Calculated properties

At the HSE level, the Si-O pair (Si_{La}–O_{i}) in hexagonal La2O3 [#164] (charge +2, spin 1/2, about Cs symmetry, nucleus: La with 7 O at 2.34 to 2.77 Å, 4.77 Å from the atom with the most spin) (remark: the isotropic part lacks core polarization) shows a principal ¹³⁹La hyperfine coupling of smallest magnitude of 3.44 MHz, a principal ¹³⁹La hyperfine coupling of second-largest magnitude of 3.55 MHz and a lanthanum-139 principal hyperfine constant Azz (largest in magnitude) of 5.77 MHz.